compound; space group; method; magnitude of the valence-band spin splitting [meV]; spin splitting ΔCB [meV]
tetragonal Li2CaSiO4 (lithium calcium silicate); I-42m; r2SCAN+SOC; 0.00; 0.00